Simulation summary

the reaction Si3H8* + Br* → SiH3SiH2SiH2* + HBr* on Si-terminated tetragonal WSi2(112) precovered with 6.4 Br per nm² (1.24 nm² cell) was studied in rev-vdW-DF2 (remark: the layer has a lower arrangement that the search missed; the barrier may be too high, as the path starts above the reactants' lowest state; the surface itself rearranges; the layer rearranges into a higher form than its reference, and a lower one may exist), where its Si-H separation at the saddle point for the dissociating bond equals 1.80 Å, its d$_{TS}$(H-Br), forming bond equals 1.77 Å, its magnitude of the TS imaginary frequency with the slab atoms held fixed equals 562 1/cm, its net QTAIM charge on the adsorbate in the transition state equals -0.18 e and its ZPE(TS) − ZPE(reactant state) equals -0.08 eV.